Calculated properties

F1 K2 Te2 Y1 (Cmmm); PET-MAD-S 1.6 (machine-learned potential); E_form: -1.94 eV/atom
Cu1 Ga2 Mn1 (P4/mmm); PBE (remark: doubtful: it includes the strain energy of another functional's geometry); E_form: -0.06 eV/atom
Be5 Zn1 (P6/mmm); r2SCAN (remark: doubtful: it includes the strain energy of another functional's geometry); E_form: 0.14 eV/atom
ordered BiIn₀.₅Ga₀.₅O₃ (P6̄m2); PBEsol; E_form: -1.47 eV/atom
MgHgO2 (P3m1); LDA; E_form: -1.85 eV/atom
Cu1 Ni1 (P4/nmm); SevenNet-0 (machine-learned potential); E_form: 0.01 eV/atom
La1 Pt2 Si2 (I4/mmm); PBEsol; E_form: -1.07 eV/atom
Cr1 Ge2 Pt1 Tm2 (Pmmn); PBE; E_form: -0.74 eV/atom